* Co6HfZr2Si6 (C2/m), +1.5% uniaxial strain along [100]: DFT (PBEsol) density of states within about 0.4 eV of the Fermi energy 0.577 states/eV per atom
* monoclinic Mo12Pt2AgAl (P2/m, No. 10): DFT (LDA) density of states within about 0.4 eV of the Fermi energy 0.847 states/eV per atom
* ZrMo3Te8 (Pm), +2.4% uniaxial strain along [001], other dimensions held: vdW-DF-C09 density of states within about 0.4 eV of the Fermi energy 0.552 states/eV per atom
* monoclinic MoReS2Se2 (Pm, No. 6), biaxial ε_∥ = +1.2%, (001) plane: DFT (PBE) density of states within about 0.4 eV of the Fermi energy 0.195 states/eV per atom
* NiAgAl3 (P3m1): DFT (PBE) density of states within about 0.4 eV of the Fermi energy 0.238 states/eV per atom
* Sn (Pm-3m): DFT (PBEsol) (remark: doubtful) density of states within about 0.4 eV of the Fermi energy 0.534 states/eV per atom
* monoclinic W3MoSi8 (C2/m, No. 12), uniaxially strained by +1.5% along [010]: DFT (PBE) density of states within about 0.4 eV of the Fermi energy 0.129 states/eV per atom
* orthorhombic Hf2TiNb4N7 (Imm2, No. 44): WC density of states within about 0.4 eV of the Fermi energy 0.417 states/eV per atom
* orthorhombic Ba2Fe4S3Se3 (Amm2, No. 38), sheared by +1.5% between the [010] and [001] axes: DFT (PBEsol) (remark: doubtful) density of states within about 0.4 eV of the Fermi energy 0.681 states/eV per atom, strain energy 0.294 meV/atom, shear component of the stress tensor 0.298 GPa
* trigonal WMoN2 (P3m1, No. 156), biaxial ε_∥ = +0.75%, (0001) plane: DFT (PBE) density of states within about 0.4 eV of the Fermi energy 0.395 states/eV per atom, mean in-plane stress σ_∥ (positive = tensile) 4.305 GPa
* tetragonal HfNbTi2O8 (P422, No. 89): revTPSS (remark: doubtful) density of states within about 0.4 eV of the Fermi energy 0.297 states/eV per atom, spin polarisation in the vicinity of the Fermi level 63.84 %
* orthorhombic ZrTi3Si8 (C222, No. 21): rSCAN density of states within about 0.4 eV of the Fermi energy 0.328 states/eV per atom